First-principles data

bare W(110) slab, reaction HfCp(OMe)3 → HfC8H12O3* + H* + H* (in which further bonds part too; HfCp(OMe)3 = (cyclopentadienyl)trimethoxohafnium), lateral cell area: 1.13 nm²
functional: RPBE//r2SCAN+rVV10
remark: not checked against measurements; other bonds change too
reaction energy with the products still adsorbed, referenced to the separated reactants: -2.26 eV

L12 Ir₃Sc, (111)-oriented single crystal, current in the (111) plane at 90° to [101̄], completely diffuse boundary scattering at the surfaces
functional: r2SCAN + a Boltzmann size-effect model
remark: not checked against measurements; its bulk resistivity comes from a calculation that missed its lab check
resistivity at 295 K for a film thickness of 5 nm: 27.7 μΩ·cm
resistivity at 295 K for a film thickness of 10 nm: 24.4 μΩ·cm
resistivity at 295 K for a film thickness of 20 nm: 22.7 μΩ·cm

Ga₂O₃ (amorphous), Ga atom (bonded to 4 O; to 5 O without the defect; 2.12 Å from the defect) at an O vacancy (charge 0; the missing O was bonded to 3 Ga; nearest metals Ga at 1.4 Å, Ga at 1.6 Å, Ga at 2.1 Å, Ga at 3.0 Å and Ga at 3.4 Å)
functional: HSE06 on r2SCAN geometries
remark: such values missed their lab check; a learned potential made the glass
⁷¹Ga quadrupolar coupling constant C_Q: 25.1 MHz

gas-phase reaction Si(CH3)3(N(CH3)2) + Si(OCH3)(OSiH3)3 → Si(CH3)3(OCH3) + Si(OSiH3)3(N(CH3)2), second reactant: a molecular model of a methoxy group; surface modeled: silica
functional: transition-state theory with Eckart tunneling on ωB97M-V//ωB97X-D3(BJ)
remark: not checked against measurements; part of the path wasn't followed, so the barrier may be higher
log10 of the ratio of reaction rate to collision rate at 100 °C in the high-pressure limit: -19.6
log10 of the ratio of reaction rate to collision rate at 200 °C in the high-pressure limit: -17.6
log10 of the ratio of reaction rate to collision rate at 300 °C in the high-pressure limit: -16.2
log10 of the ratio of reaction rate to collision rate at 400 °C in the high-pressure limit: -15.2

cyclo[C(CHC)CH(O)CHCHCHCH]* + * → cyclo[C(CHC)CH(O)CHCCHCH]* + H* over Ru(101̄1)
functional: optB88-vdW//rev-vdW-DF2
remark: the same calculation in rev-vdW-DF2 missed its lab check
activation energy (Ea) relative to the adsorbed reactant state: 0.71 eV

amorphous In-Ga-Zn-O (In:Ga:Zn = 3:1:2), O atom (bonded to 3 In; 3.59 Å from the defect) at interstitial H (charge -1; as a hydroxyl; nearest metals In at 2.3 Å, In at 2.4 Å, In at 2.4 Å, In at 2.8 Å and In at 2.9 Å)
functional: DFT-r2SCAN
remark: such values missed their lab check; a learned potential made the glass; it may ionize in a larger cell; metals trap two of the electrons, and in HSE06 such forms are almost never as stable as charge +1
C_Q(¹⁷O): 5.36 MHz
η (EFG): 0.36

isolated Cu adatom at the B-type step (triangular microfacet) on Pt(111)
functional: transition-state theory on r2SCAN+rVV10 with PBEsol's prefactor
remark: this method missed its lab check on barriers; the slab's magnetism may be an artefact
interlayer mass-transport rate per path, hopping mechanism, downward, at 25 °C: 3900 s⁻¹
interlayer mass-transport rate per path, hopping mechanism, downward, at 100 °C: 240000 s⁻¹
interlayer mass-transport rate per path, hopping mechanism, downward, at 250 °C: 2.5e+07 s⁻¹
interlayer mass-transport rate per path, hopping mechanism, downward, at 400 °C: 3.4e+08 s⁻¹

F-terminated α-cristobalite SiO₂(101) surface (4.9 F/nm²) after adsorption of 3.7 HF molecules per nm², lateral cell area of 1.63 nm²
functional: r2SCAN+rVV10
remark: a rebuilt layer, which a real surface needn't reach
mean Bader charge before the modification, lifted surface Si bonded to 1 F of the added atoms: 3.37 e
mean Bader charge of lifted surface Si bonded to 1 F from the added atoms, after modification: 3.37 e
mean d(Si–O) of intact back bonds before modification (lifted surface Si bearing 1 added F): 1.612 Å
mean bond length after surface treatment for the retained back bonds to oxygen of a lifted surface silicon atom binding 1 added F: 1.616 Å

amorphous In-Ga-Zn-O (In:Ga:Zn = 1:3:6), O atom (bonded to 1 In, 1 Ga and 2 Zn; 3.00 Å from the defect) at interstitial H (charge -1; as H on metal; nearest metals Zn at 1.7 Å, Zn at 1.7 Å, Zn at 2.9 Å, Ga at 3.0 Å and Zn at 3.3 Å)
functional: LAK on r2SCAN geometries
remark: such values missed their lab check; a learned potential made the glass; usually not the lowest form at this charge; includes a lasting rearrangement of the glass; the sign means little, as η is near 1
C_Q(¹⁷O): 1.53 MHz

amorphous InGaZnO4 of low density (5.24 g/cm³), O atom (bonded to 2 Ga and 1 Zn; 3.04 Å from the defect) at an O vacancy holding one H (charge -1; as H on metal; the missing O was bonded to 1 In, 1 Ga and 1 Zn; nearest metals Zn at 1.5 Å, Ga at 1.9 Å, In at 2.2 Å, Zn at 2.7 Å and In at 3.1 Å)
functional: DFT-r2SCAN
remark: such values missed their lab check; a learned potential made the glass; metals trap two of the electrons, and in HSE06 such forms are almost never as stable as charge +1
C_Q(¹⁷O): 5.17 MHz
η (EFG): 0.50

gas-phase dissociation Ti(allyl)Cl3 → Ti(allyl)Cl2 + Cl
functional: r2SCAN-D4//ωB97X-D3(BJ)
remark: not checked against measurements
BDE at 0 K: 3.69 eV

alpha-N₄Si₃, Al interstitial (Alᵢ)
functional: DFT-r2SCAN
Al–N nearest-neighbour bond length for charge +3: 1.95 Å
Al–N nearest-neighbour bond length for charge +2: 1.98 Å
Al–N nearest-neighbour bond length for charge -2: 1.83 Å
Al–N nearest-neighbour bond length for charge -3: 1.82 Å

Mo(110) (clean surface), surface Mo atom (bonded to H and 10 Mo, and to Si of the adsorbate; 0.1 Å above the adsorbate-free surface's top heavy atom) beside reacted SiH2Cl2 (split into SiH2 (on Mo) and 2 × Cl (on Mo)), at a coverage of 0.89/nm²
functional: r2SCAN+rVV10
remark: other products may be lower
internuclear distance of the molybdenum-hydrogen bond: 1.83 Å
Mo-Mo bond length (min): 2.67 Å
max. Mo-Mo bond distance: 3.19 Å
bond length between surface Mo and adsorbate Si: 2.53 Å

Ti-doped polar orthorhombic Hf₀.₅Zr₀.₅O₂ (Pca2₁) with Ti on 6.25% of cation sites, +1% biaxially strained (111) film, disorder represented by a single Hf₁₅Zr₁₅Ti₂O₆₄ SQS, concerted polarization flip along the tetragonal pathway
functional: r2SCAN+rVV10
remark: not checked against measurements
ΔEsw (switching barrier): 55.8 meV per formula unit
ΔE(reversed − initial), same dopant site occupancy: 3.8 meV per formula unit
Ps along c (ΔP/2): 50.1 μC/cm²
spontaneous polarization in the film thickness direction: 28.9 μC/cm²

amorphous HfO2 with 6.7 OH per nm², C atom (bonded to O and 2 C, and to O of the surface) of intact adsorbed hexafluoroacetylacetone (enol), coverage 0.84 per nm²
functional: r2SCAN ΔSCF on r2SCAN+rVV10 geometries
remark: its lab check passed, but had no case like this; one small patch, and a learned potential made the glass; at best metastable, as a reacted form is lower; a bond of the surface opens
carbon 1s ionisation energy referred to the adsorbate-free surface's vacuum level after calibration against a single measured line: 293.52 eV

gas-phase dissociation SiCl2(SMe)⁺ → SiCl2 + SMe⁺
functional: ωB97M-V//ωB97X-D3(BJ)
remark: not checked against measurements
ΔE of dissociation at 0 K: 3.95 eV